Calculated properties

- intermetallic Al3Ir (#194), free-standing (10-10) slab, 0.46 nm thick,, 4 atomic layers, Al-terminated on both sides, T = 300 K, transport along [0001]: r²SCAN (remark: not checked against measurements; partly reconstructed from the ideal cut) ballistic electrical conductance per unit width with a rigid -0.2 eV shift of the Fermi level 2.63 G₀/nm, ballistic electrical conductance per unit width with a rigid -0.1 eV shift of the Fermi level 2.98 G₀/nm, ballistic electrical conductance per unit width with a rigid +0.1 eV shift of the Fermi level 4.33 G₀/nm, ballistic electrical conductance per unit width with a rigid +0.2 eV shift of the Fermi level 4.11 G₀/nm
- intermetallic OsAl (#221), free-standing (100) slab, 0.75 nm thick,, 5 atomic layers, Al-terminated on both sides, T = 300 K, transport along [010]: RPBE on rescaled r²SCAN geometries (remark: not checked against measurements) width-normalised Sharvin conductance GSh/W 5.64 G₀/nm, Sharvin conductance per unit cross section GSh/A 0.576 ×10¹⁵ S/m², ballistic conductance per area normalized to the bulk value 0.467, σ/σ_bulk in the constant relaxation time approximation with τ = τ_bulk 0.412
- tantalum silicide TaSi2 (#180), free-standing (0001) slab, 1.09 nm thick,, number of atomic layers: 5, T: 300 K, transport axis: [11-20]: PBEsol + non-self-consistent spin-orbit coupling on rescaled r²SCAN geometries (remark: not checked against measurements) width-normalised Sharvin conductance GSh/W 8.60 G₀/nm, Sharvin conductance per unit cross section GSh/A 0.611 ×10¹⁵ S/m², ballistic conductance per area normalized to the bulk value 1.64, σ/σ_bulk in the constant relaxation time approximation with τ = τ_bulk 1.28
- intermetallic RuAl (#221), free-standing (111) slab, 1.12 nm thick,, 13 atomic layers, Al-terminated on both sides, ordered F adlayer of 6.5 atoms/nm² on the top surface, T = 300 K, transport along [1-21]: r²SCAN (remark: not checked against measurements) width-normalised Sharvin conductance GSh/W 11.1 G₀/nm, Sharvin conductance per unit cross section GSh/A 0.766 ×10¹⁵ S/m², ballistic conductance per area normalized to the bulk value 0.560, σ/σ_bulk in the constant relaxation time approximation with τ = τ_bulk 0.284, ballistic conductance normalised by that of the bare film for the same transport direction 1.09
- tantalum arsenide TaAs (#109), free-standing (001) slab, 4.1 nm thick,, Ta-terminated upper face, dissimilar lower face, 28 atomic layers, 300 K, current flow along the in-plane <100> axis of lower conductance: r²SCAN (remark: not checked against measurements; the relaxation wasn't fully converged; magnetic here, unlike the bulk, perhaps spuriously; its moments are unsure) width-normalised Sharvin conductance GSh/W 7.82 G₀/nm, Sharvin conductance per unit cross section GSh/A 0.148 ×10¹⁵ S/m², ballistic conductance per area normalized to the bulk value 3.62, σ/σ_bulk in the constant relaxation time approximation with τ = τ_bulk 2.76, relative contribution of the majority spin channel to the total ballistic conductance 45 %
- nickel silicide NiSi (#62), free-standing (100) slab, 1.28 nm thick,, 20 atomic planes, both sides ending in Si 0.87 Å above the adjacent Ni plane as cut, ordered Cl overlayer adsorbed on the upper side at 5.4 atoms nm⁻², current in the [001] direction at 300 K: PBEsol on rescaled r²SCAN geometries (remark: not checked against measurements) width-normalised Sharvin conductance GSh/W 4.60 G₀/nm, Sharvin conductance per unit cross section GSh/A 0.279 ×10¹⁵ S/m², ballistic conductance per area normalized to the bulk value 0.546, σ/σ_bulk in the constant relaxation time approximation with τ = τ_bulk 0.279, ballistic conductance normalised by that of the bare film for the same transport direction 0.723
- NbAs (I41md), free-standing 0.69 nm thick (100) film, 4 atomic layers, 300 K, current along [010]: r²SCAN (remark: not checked against measurements; magnetic here, unlike the bulk, perhaps spuriously; functionals differ widely on its moments; another spin state competes) ballistic electrical conductance per unit width with a rigid -0.2 eV shift of the Fermi level 3.67 G₀/nm, ballistic electrical conductance per unit width with a rigid -0.1 eV shift of the Fermi level 3.38 G₀/nm, ballistic electrical conductance per unit width with a rigid +0.1 eV shift of the Fermi level 3.56 G₀/nm, ballistic electrical conductance per unit width with a rigid +0.2 eV shift of the Fermi level 3.01 G₀/nm
- zirconium silicide ZrSi2 (#63), free-standing (001) slab, 1.83 nm thick,, number of atomic layers: 10, T: 300 K, transport axis: [1-10]: PBEsol + non-self-consistent spin-orbit coupling on rescaled r²SCAN geometries (remark: not checked against measurements) ballistic electrical conductance per unit width with a rigid -0.2 eV shift of the Fermi level 6.40 G₀/nm, ballistic electrical conductance per unit width with a rigid -0.1 eV shift of the Fermi level 5.85 G₀/nm, ballistic electrical conductance per unit width with a rigid +0.1 eV shift of the Fermi level 2.61 G₀/nm, ballistic electrical conductance per unit width with a rigid +0.2 eV shift of the Fermi level 1.72 G₀/nm
- Al3Zr (I4/mmm), free-standing 1.22 nm thick (101) film, D023 structure, 25 atomic layers, both faces Al-terminated and cut 0.49 Å above the next Al layer, 300 K, current along [010]: PBEsol on rescaled r²SCAN geometries (remark: not checked against measurements) width-normalised Sharvin conductance GSh/W 6.24 G₀/nm, Sharvin conductance per unit cross section GSh/A 0.398 ×10¹⁵ S/m², ballistic conductance per area normalized to the bulk value 0.902, σ/σ_bulk in the constant relaxation time approximation with τ = τ_bulk 0.364
- niobium phosphide NbP (#109), free-standing (112) slab, 0.66 nm thick,, 6 atomic planes, asymmetric terminations, Nb-terminated upper surface with an ordered array of 3.4 O adatoms per nm², 300 K, current parallel to [11-1]: r²SCAN (remark: not checked against measurements) width-normalised Sharvin conductance GSh/W 1.92 G₀/nm, Sharvin conductance per unit cross section GSh/A 0.227 ×10¹⁵ S/m², ballistic conductance per area normalized to the bulk value 6.42, σ/σ_bulk in the constant relaxation time approximation with τ = τ_bulk 3.41
- intermetallic Ru2Al3 (#139), free-standing (001) slab, 0.71 nm thick,, slab of 5 atomic planes cleaved to leave Al 1.26 Å above the underlying Ru plane on each face, conduction along [010] at 300 K: r²SCAN (remark: not checked against measurements) width-normalised Sharvin conductance GSh/W 4.56 G₀/nm, Sharvin conductance per unit cross section GSh/A 0.495 ×10¹⁵ S/m², ballistic conductance per area normalized to the bulk value 1.01, σ/σ_bulk in the constant relaxation time approximation with τ = τ_bulk 1.19
- intermetallic Ni2Al3 (#164), free-standing (10-10) slab, 0.76 nm thick,, 7 atomic layers, Al-terminated on both sides, T = 300 K, transport along [1-210]: PBEsol on rescaled r²SCAN geometries (remark: not checked against measurements) width-normalised Sharvin conductance GSh/W 4.57 G₀/nm, Sharvin conductance per unit cross section GSh/A 0.464 ×10¹⁵ S/m², ballistic conductance per area normalized to the bulk value 0.779, σ/σ_bulk in the constant relaxation time approximation with τ = τ_bulk 0.618